Computed values

Si(100)-(2×1) slab fully F-capped at the dimers, one F per dimer atom, etch step F2(g) → F (on a further Si) + F (on a further Si and a further Si), with the surface's Si-Si parted (the first reaction of F2 near the Si-Si back bond of (*Si)SiF3; once the site has reacted with 2 F2), 1.18 nm² cell by HSE06-D3(BJ)//r2SCAN+rVV10 (remark: r2SCAN+rVV10 missed its lab check on barriers; a lower path may exist; another bond may react more easily; the saddle may be that of another motion) -> activation energy from the adsorbed state 0.16 eV, saddle-point energy relative to the separated reactants 0.11 eV, transition-state energy relative to the final state, E<sub>TS</sub> − E<sub>FS</sub> 5.64 eV, maximum energy climb along the reaction path, from any state to a later one 0.16 eV
H-covered 4H-SiC(000-1) with bilayer steps, reaction SiH2Cl2(g) + H* → SiH2Cl* + HCl(g) (exchange with a surface group; the two bonds swap partners) at a surface Si atom at a step's edge, 2.62 nm² cell by HSE06-D3(BJ)//r2SCAN+rVV10 (remark: not checked against measurements) -> adsorption energy prior to reaction, negative for binding -0.52 eV, reaction energy with both reactants and products at infinite separation 0.65 eV, reaction energy ΔE, separated reactants → adsorbed products (before desorption) 0.38 eV, desorption energy of the gas-phase product 0.27 eV
Cl⁺ fragment ion production via e⁻ + Al(SiH<sub>3</sub>)Cl → Al(SiH<sub>3</sub>) + Cl⁺ + 2e⁻ in the gas phase by ωB97M-V//ωB97X-D3(BJ) (remark: not checked against measurements) -> thermodynamic threshold (T = 0 K) 16.69 eV
an N vacancy near the interface of Si2N2O on Si(001), 0.4 Å into the Si from interface 2, at a site bonded to 3 Si by HSE06 (remark: one site in one model; a metastable level; this method missed its lab check) -> (0/-1) charge transition level above the Si VBM 1.04 eV, distance of the (0/-1) trap level below E<sub>C</sub> of Si 0.08 eV, 0/-1 CTL referenced to the VBM of amorphous Si<sub>2</sub>N<sub>2</sub>O 2.82 eV, trap depth below the conduction band of amorphous Si<sub>2</sub>N<sub>2</sub>O, 0/-1 transition 2.19 eV
amorphous SiO<sub>2</sub> surface bearing 4.1 OH groups per nm², reaction O-H* + HfCp2Cl2 → O-Hf(C5H5)Cl2* + CpH (HfCp2Cl2 = dichlorobis(cyclopentadienyl)hafnium) at a full inhibitor layer of acetic acid (bound by AcOH + OH* → C2H3O2* + H2O; 3.4 per nm²), 1.45 nm² cell by r2SCAN+rVV10 (remark: a spectator ligand has slipped on or left its metal; one patch of a glass that a learned potential made; the slab has a lower form) -> net Bader charge of the reacting O atom at the TS -1.52 e, net Bader charge of the reacting H atom at the TS 0.40 e, net Bader charge of the reacting Hf atom at the TS 2.44 e, net Bader charge of the reacting C atom at the TS -0.32 e
Si(001)-(2×1) with spectator H adatoms and a single Ge atom buried directly below the reaction site, reaction Ge2H6(g) → GeH3* + GeH3* (dissociative adsorption) at the two atoms of one dimer (bare Si and bare Si), 2.36 nm² cell by RPBE//r2SCAN+rVV10 (remark: not checked against measurements) -> adsorption energy prior to reaction, negative for binding 0.21 eV, reaction energy relative to the separated reactants -1.85 eV
SiH3Cl adsorbed on hydroxylated monoclinic ZrO2(-111), with 4.5 bridging OH per nm², coverage 0.75 per nm², intact by r2SCAN+rVV10 (remark: a bond of the surface opens) -> shortest bond from adsorbate Cl to surface Zr 2.82 Å, shortest bond from adsorbate H to surface Zr 2.10 Å, shortest bond from adsorbate Si to surface O 1.79 Å, length of the shortest O-H···Cl H-bond, measured from the surface H atom to the acceptor 2.35 Å, largest change in d(Si–Cl) from the free to the adsorbed molecule 0.321 Å, largest change in d(Si–H) from the free to the adsorbed molecule 0.164 Å
monoclinic HfO2 (space group P21/c), interstitial Co, charge 0, spin 1/2, about C1 symmetry, nucleus: Hf with 7 O at 2.04 to 2.25 Å, 4.88 Å from the atom with the most spin by r2SCAN on HSE06 geometries -> Voronoi atomic spin population ρ -0.006 electrons
gallium nitride, gallium–nitrogen divacancy (VGa–VN), net spin 1 μB at charge +1 and 0 μB at charge 0 by DD-r2SCAN -> trap level E<sub>t</sub> − E<sub>v</sub> (+1/0) 1.53 eV, trap depth E<sub>c</sub> − E<sub>t</sub> (+1/0) 2.16 eV
germanium, substitutional silver dopant (AgGe), net spin 1 μB at charge -2 and 0 μB at charge -3 by r2SCAN + one-dimensional multiphonon theory with HSE06 coupling (remark: one charge would lose its carrier to a band; the carrier changes its orbital on the way; from an extrapolated curve; such values missed their lab check badly, and real capture can be far faster) -> σ<sub>n</sub>(T = 300 K) for direct multiphonon capture of an electron at a defect of charge -2 3.3e-24 cm²
TiHI3* → TiI3* + H* on the Al-terminated Al3Ti(110) surface by harmonic transition-state theory on optB88-vdW//rev-vdW-DF2 (remark: the same calculation in rev-vdW-DF2 missed its lab check on barriers; the saddle has no imaginary mode on a rigid slab) -> log10 k<sub>f</sub>(200 °C) in s⁻¹ 6.4, log10 k<sub>f</sub>(300 °C) in s⁻¹ 7.5, log10 k<sub>f</sub>(400 °C) in s⁻¹ 8.4, 300 °C reverse rate constant per site at unit coverages, log10(k/s⁻¹) 9.6
a 3-layer stack of GaSe in AbbA BccB CaaC stacking, sites lettered from the bottom, anions in capitals by LDA (remark: not checked against measurements) -> a (fixed at the monolayer value) 3.706 Å, electrostatic potential jump from the vacuum below to the vacuum above -60.9 mV, out-of-plane 2D polarization (positive upward) -0.539 pC/m
reaction BN(C(CH3)(NCH(CH3)2))(CH(CH3)2)* → iPr-amd* + B* on Cu(111), iPr-amd: N,N'-diisopropylacetamidinate by optB88-vdW//rev-vdW-DF2 (remark: the same calculation in rev-vdW-DF2 missed its lab check) -> activation barrier relative to the adsorbed reactant 2.17 eV
amorphous InGaZnO<sub>4</sub> cooled from the melt at 270 K/ps, O atom (bonded to 1 In, 1 Ga and 2 Zn; 2.84 Å from the defect) at an O vacancy holding two H (charge 0; as two H on metals; the missing O was bonded to 1 In, 1 Ga and 2 Zn; nearest metals Ga at 1.9 Å, Zn at 2.1 Å, Zn at 3.1 Å, In at 3.3 Å and In at 3.4 Å) by LAK on r2SCAN geometries (remark: such values missed their lab check; a learned potential made the glass; includes a lasting rearrangement of the glass) -> ¹⁷O quadrupole coupling C_Q (eQV_zz/h) 2.75 MHz
Si substituting for Ru at the coincidence interface of RuAl(110) with Ta-terminated WC-type TaN(0001), one solute atom per 1.51 nm², matched at 6:10 surface cells, rotated by 24.7°, TaN strained by 1.6% and -0.5% by r2SCAN (remark: not checked against measurements; an idealized interface, with no sites tried inside the TaN; a lower, rearranged form isn't counted) -> segregation energy at the most stable site, relative to a substitutional site in bulk RuAl (negative = favorable segregation) -0.16 eV
aqueous [Ce(C2H3O2)(H2O)7]²⁺, tricapped trigonal prismatic, doublet, ligand bound by 2 carboxyl O; ligand, in any protonation state: acetate by ωB97M-V/SMD//B3LYP-D4 with no outer waters -> WBI_min(Ce–O_carboxyl) 0.32, maximum bond order (Wiberg) between Ce and a coordinated carboxyl O 0.35, lowest Ce–O(H2O) WBI 0.27, highest WBI among the Ce–H2O bonds 0.29